Computed values

We ran HSE06 on r2SCAN geometries on a Ga atom (bonded to 4 O; 2.46 Å from the defect) at an O vacancy (charge +2; the missing O was bonded to 1 In, 1 Ga and 1 Zn; nearest metals Zn at 2.0 Å, Ga at 2.5 Å, In at 2.5 Å, Zn at 3.2 Å and Ga at 3.6 Å) in a-InGaZnO (In:Ga:Zn = 4:2:3) (remark: such values missed their lab check; a learned potential made the glass) and found that its ⁷¹Ga quadrupolar coupling constant C_Q is 19.6 MHz.